Simulation summary

Q: What does r2SCAN+rVV10//rev-vdW-DF2 give for the reaction Ru(cymene)(tmm)* → Ru(cymene)* + tmm* on Ru(0001) precovered with 10.1 H per nm² (1.59 nm² cell, cymene: p-cymene, tmm: trimethylenemethane) (remark: the same calculation in rev-vdW-DF2 missed its lab check on clean surfaces' barriers; the search may have missed a lower arrangement of the layer; the path may rise further; only an estimate, as no saddle converged)?
A: The activation barrier from the adsorbed reactant is 0.25 eV.